DFT results

When RaMgPH (P3m1) is calculated with PBEsol, the mean electron mass is 0.31 m_e.
We ran r²SCAN+D3(BJ)-ATM on a K2AuAgO4(010) slab (Amm2) (6.4 Å thin film) and found that its computed smallest direct gap is 0.752 eV.
We ran PBEsol on CaRh2GaSi (I4mm) and found that its energy of formation is -0.9 eV/atom.
When a neutral palladium-on-zirconium antisite defect (site 2 of 2) in ZrPdAs (P6_3/mmc) (calculated in a cell of 36 atoms) is calculated with rMS-RPBEl, the computed gap between filled and empty levels is 0.000 eV.
When substitutional silicon in face-centered cubic elemental rhodium (sublattice concentration 1/27) is calculated with PBEsol, the substitution energy is -1.5 eV.
We ran PBEsol on FePt4Zn (P4/mmm) and found that its transverse speed of sound in a polycrystal is 2.239 km/s and its elastic Debye temperature is 309.5 K.
When tin replacing gallium (site 1 of 2) in Ga3Al4As7 (I-4m2) (sublattice concentration 1/6) is calculated with PBEsol, the substitution energy is 1.4 eV.
When NbWPtAl5 (Pmm2) is calculated with r2SCAN, the density of states within about 0.4 eV of the Fermi level is 0.407 states/eV per atom.
When CsAg2Br2Cl (Ama2) is calculated with r2SCAN, the hole mass (harmonic mean over directions) is 1.516 m_e and the energy of mixing from CsAg2Br3 and CsAg2Cl3 in the Cmcm structure is 1.243 meV/atom.
We ran PBEsol on Ba2Se3 (Cmc2_1) and found that its lattice constant a is 8.487 Å, its lattice constant b is 8.807 Å, its lattice constant c is 8.412 Å, its density is 5.405 g/cm³, its mean distance to the nearest neighbour is 2.888 Å and its shortest distance between two atoms is 2.526 Å.
We ran r²SCAN+D3(BJ)-ATM on a neutral Hf vacancy (site 1 of 4) in Hf4ZrSSe9 (P3m1) (45-atom cell) (remark: doubtful: the moment doesn't fit the electron count, so bands are partly filled on this k-mesh) and found that its computed gap between filled and empty levels is 0.000 eV.
We ran r²SCAN+SOC on a neutral tellurium vacancy (site 3 of 5) in Ti3Te5 (P-1) (32-atom supercell, Te-rich conditions) (remark: doubtful: it includes the strain energy of another functional's geometry) and found that its defect formation energy is 2.9 eV.
When a neutral molybdenum vacancy in TaMoFe4 (F-43m) (24-atom supercell, referenced to the pure elements) is calculated with SevenNet-l3i5 (machine-learned potential), the defect formation energy is 2.5 eV.
We ran PBEsol on Sc2RuPd (P4/mmm) and found that its density of states within about 0.4 eV of the Fermi level is 0.367 states/eV per atom.
We ran PBEsol on Ti3NiS6 (P-31c) and found that its density of states within about 0.4 eV of the Fermi level is 0.433 states/eV per atom.
When a neutral oxygen vacancy (site 1 of 10) in TaNbV2O10 (P1) (calculated in a cell of 28 atoms) is calculated with HSE06, the computed widest gap near the Fermi level is 2.291 eV, the computed gap between filled and empty levels is 2.291 eV, the net spin moment of the cell is 2 μB and the largest spin moment on one atom is 0.798 μB.
When an In2Ga3As2Sb3(100) slab (Imm2) (4.3 Å thin film) is calculated with r2SCAN, the surface energy is 0.4 J/m2.
When a Ti2Al(100) slab (Pnma) (10.2 Å thin film) is calculated with HSE06, the computed band gap is 0.0 eV.
When a TaNbInC(11-20) slab (P-6m2) (4.7 Å thin film) is calculated with HISS, the work function is 3.8 eV.
When tin replacing antimony in SrCu2AsSb (P4/nmm) (sublattice concentration 1/8) is calculated with r²SCAN+SOC, the density of states within about 0.4 eV of the Fermi level is 0.339 states/eV per atom.
We ran r2SCAN on a PtNiSi(100) slab (P4/nmm) (12.4 Å thin film) and found that its work function is 4.9 eV.
We ran r2SCAN on a neutral magnesium-on-tin antisite defect (site 1 of 2) in MgSn2HgSe4 (P2/m) (calculated in a cell of 32 atoms) and found that its density of states within about 0.4 eV of the Fermi level is 0.178 states/eV per atom.
When a (111)-oriented slab of Pd2Ni6N (thickness: approx. 8 Å, indexing: ordered cell, substitution: Cu for outermost Ni) is calculated with rVV10, the work function is 5.2 eV.
When the (010) surface of HfMnO4 (P2/c) (15.4 Å film) is calculated with HISS (remark: not the ground state), the net moment is 0.5 μB/atom.
We ran HSE12 on tungsten mononitride (Pm-3m) and found that its density of states within about 0.4 eV of the Fermi level is 0.192 states/eV per atom.
We ran r2SCAN on K2Cu3Se4O12 (P-1) and found that its largest spin moment on one atom is 0.707 μB.
When Ca3PbH2 (Cmcm) is calculated with r2SCAN, the computed band gap is 0.4 eV.
We ran r2SCAN on the (10-10) surface of PbCdSe2 (P63mc) (7.3 Å film) and found that its electron affinity is 3.7 eV.
When a neutral As interstitial in CsMg2Zn2As3 (Pmmm) (32-atom cell) is calculated with r2SCAN, the computed gap between filled and empty levels is 0.000 eV.
When Y21Se13Cl (P3) is calculated with HSE06, the density of states within about 0.4 eV of the Fermi level is 0.567 states/eV per atom.
When AuO (P2_1/c) is calculated with HSE06, the computed smallest direct gap is 1.327 eV.
When a neutral cobalt-on-platinum antisite defect (next to 8 Ni and 4 Pt) in Fe3Co3Pt2Ni2 (P4mm) (calculated in a cell of 40 atoms) is calculated with PBEsol, the density of states within about 0.4 eV of the Fermi level is 1.005 states/eV per atom, the spin polarisation near the Fermi level is -52.40 %, the net spin moment of the cell is 63.52 μB and the largest spin moment on one atom is 2.870 μB.